Q: What does HSE06 on r2SCAN geometries give for the nearest metal to an H on metal at an O vacancy holding one H (charge +1) in low-density non-crystalline InGaZnO4 (mass density 4.75 g/cm³) (remark: such values missed their lab check; a learned potential made the glass; some sites include a lasting rearrangement of the glass)?
A: The average magnitude of C_Q(⁷¹Ga) over 12 such Ga sites is 17.3 MHz, the smallest absolute ⁷¹Ga NQCC (C_Q) across 12 sites where that atom is Ga is 8.3 MHz, the highest gallium-71 quadrupolar coupling magnitude C_Q across 12 sites where the atom is gallium is 23.0 MHz and the standard deviation (1σ) of the magnitude of the ⁷¹Ga quadrupolar coupling constant C_Q over 12 sites where that atom is Ga is 4.4 MHz.